First-principles data

r2SCAN+U run on Fe₇O₂₀P₄ (P1̄) finished: formation energy = -2.08 eV atom⁻¹
r2SCAN shifted to the HSE06 gap run on GaRh₂Nb₂Sb (I4̄2d) finished: theoretical absorption threshold measured from the band-gap energy = 0.35 eV, direct-transition absorption onset at α = 10 × 10⁴ cm⁻¹ = 1.89 eV, direct absorption coefficient at 589 nm = 24 per μm, limiting efficiency of a 0.5-micrometre-thick solar cell based on the direct absorption spectrum = 22.9 %
r2SCAN meta-GGA run on PdAgZn3 (P21/m) finished: nearest-neighbour bond length d(Pd–Zn) = 2.62 Å, minimum Zn–Zn interatomic distance = 2.63 Å, nearest-neighbour bond length d(Ag–Zn) = 2.68 Å
r2SCAN meta-GGA run on MgPbTeO₆ (P3̄1c) finished: electron effective mass in the ab plane = 0.25 m0, electron effective mass along the c axis = 0.20 m0